Calculated properties

## La2Mn3ZnGe4 in P-4m2
BEEF-vdW results
density of states within about 0.2 eV of the Fermi level: 0.639 states/eV per atom
spin polarisation near the Fermi level: -40.36 %
largest spin moment on one atom: 3.238 μB